Simulation summary

crystal & symmetry & method & ΔE(VB1–VB2) [eV] \\
\hline
triclinic IBrCl & P1 & r2SCAN+rVV10 & 0.13 \\
Rb7Au5O2 & Immm & r²SCAN & 0.07 \\
BaSrNCl & R-3m & r2SCAN+rVV10 & 0.01 \\
orthorhombic Li8Sb2Te & Immm & r²SCAN & 0.07 \\
orthorhombic KGeH3 (potassium germyl) & Pnma & r²SCAN & 0.00 \\
orthorhombic TiRhLiO4 & Imma & r²SCAN & 0.09 \\
hexagonal Zn2Sr2Sb2O & P63/mmc & r²SCAN & 0.00 \\
CuNbF6 & P-31c & r²SCAN & 0.00 \\
cubic Zn4TlLi3F12 & Im-3 & r²SCAN & 1.12 \\
rhombohedral Ag3RbCs2Sb2 & R-3m & r2SCAN+rVV10 & 0.12 \\
rhombohedral In2YCsCl6 & R3 & r2SCAN+rVV10 & 0.28 \\
trigonal BiKGeTe3 & P3m1 & r2SCAN+rVV10 & 0.23 \\